DFT results

We ran r2SCAN+U on K2HgUI6 (No. 146) and found that its effective density of states in the valence band at room temperature is 2e+19 per cm³, its energy separation to the next valence band of the same spin is 0.57 eV and its energy spacing ΔE between the α- and β-spin valence-band tops is 0.21 eV.